Relaxed structures from a DFT study of BCl3 adsorbed on AlN(0001), with OH on three in four of the top Al atoms and H2O on the rest

They can include metastable forms and reference structures, such as a clean host or a free molecule. Learned potentials proposed many of the starting structures, and made any amorphous part.

A slab (Al48BCl3H24N48O12), relaxed in r2SCAN+rVV10 with the first 57 atoms held:
136
Lattice="10.7517 0 0 -5.3759 9.3113 0 0 0 32" pbc="T T F"
H 1.787 0.009 5.001
H -0.886 1.552 5
H 1.787 3.095 5.001
H 7.163 3.113 5
H 4.49 4.656 5.001
H 1.786 6.216 5.001
H 7.163 6.199 5.001
H -0.886 7.76 5.001
H 1.787 9.302 5.001
N 7.169 0.002 6.023
N 4.48 1.552 6.023
N 9.854 1.552 6.022
N 1.793 3.105 6.023
N 7.169 3.102 6.023
N -0.896 4.656 6.023
N 4.478 4.656 6.023
N -3.583 6.209 6.023
N 1.793 6.206 6.023
N -0.898 7.76 6.023
N 4.48 7.759 6.023
N -3.583 9.31 6.023
Al 3.62 0.064 6.588
Al 0.896 1.552 6.617
Al 6.199 1.552 6.587
Al 3.621 3.04 6.587
Al -1.756 3.167 6.588
Al 0.823 4.655 6.587
Al 6.272 4.655 6.618
Al -1.755 6.144 6.587
Al 3.62 6.271 6.587
Al 0.896 7.76 6.617
Al 6.199 7.759 6.587
Al 3.621 9.248 6.588
N 3.584 0 8.482
N 8.96 0 8.482
N 0.896 1.552 8.482
N 6.272 1.552 8.482
N -1.792 3.104 8.482
N 3.584 3.104 8.482
N 0.896 4.656 8.482
N 6.272 4.656 8.482
N -1.792 6.207 8.482
N 3.584 6.207 8.482
N -4.48 7.759 8.482
N 0.896 7.759 8.482
Al 1.792 0 9.071
Al 7.168 0 9.071
Al -0.896 1.552 9.071
Al 4.48 1.552 9.071
Al 1.792 3.104 9.071
Al 7.168 3.104 9.071
Al -0.896 4.656 9.071
Al 4.48 4.656 9.071
Al -3.584 6.207 9.071
Al 1.792 6.207 9.071
Al -0.896 7.759 9.071
Al 4.48 7.759 9.071
N 1.785 0.004 10.937
N 9.852 1.551 10.936
N 7.172 6.196 10.947
N 4.477 7.748 10.945
N 7.16 0.003 10.956
N 4.483 1.557 10.96
N 1.798 3.108 10.958
N 7.161 3.111 10.961
N -0.88 4.653 10.953
N 4.48 4.653 10.961
N 1.791 6.212 10.965
N -0.894 7.758 10.95
Al 3.576 0.004 11.542
Al 0.888 1.559 11.549
Al 6.271 7.751 11.541
Al 3.589 9.304 11.546
Al 6.269 1.558 11.579
Al -1.787 3.106 11.552
Al 3.587 3.105 11.6
Al 0.907 4.656 11.599
Al 6.263 4.664 11.588
Al -1.787 6.197 11.559
Al 3.585 6.201 11.591
Al 0.895 7.761 11.572
N 0.871 1.548 13.405
N -1.789 3.107 13.42
N -1.772 6.193 13.436
N -4.472 7.748 13.402
N -1.821 9.306 13.411
N 3.585 9.293 13.408
N 6.279 1.565 13.492
N 3.591 3.093 13.496
N 0.918 4.656 13.505
N 6.265 4.671 13.479
N 3.586 6.196 13.481
N 0.879 7.781 13.461
Al 7.19 0.003 14.012
Al 9.837 1.538 14.037
Al 7.184 3.127 14.011
Al -0.919 7.76 13.987
Al -3.615 9.308 13.966
Al 4.46 1.519 14.092
Al 1.783 3.061 14.095
Al -0.887 4.638 14.063
Al 4.476 4.649 14.138
Al -3.568 6.224 14.065
Al 1.797 6.229 14.101
Al 4.496 7.752 14.052
O 1.516 0.067 15.787
O 4.425 1.057 15.773
O 9.596 1.38 15.758
O 1.643 2.651 15.785
O 7.428 3.273 15.804
O -1.08 4.41 15.807
O -3.271 6.42 15.779
O 1.719 6.575 15.815
O -1.173 7.819 15.799
O 4.696 7.953 15.769
O 2.012 9.148 15.834
O 4.508 4.614 15.871
H 1.499 1.051 16.034
H 8.298 3.783 16.025
H -2.06 7.339 16.01
H -4.74 8.92 16.004
H 8.26 0.244 16.104
H 1.973 8.157 16.067
H -1.175 8.801 16.058
H -0.888 2.127 16.302
H -0.818 5.098 16.425
H 4.673 7.265 16.447
H 4.696 1.611 16.519
H 2.004 3.176 16.514
H 2.046 5.987 16.512
H 6.813 6.363 16.479
H 6.781 3.248 16.553
B 4.489 4.583 17.224
Cl 5.399 3.025 17.975
Cl 2.743 4.537 18.006
Cl 5.365 6.047 18.087
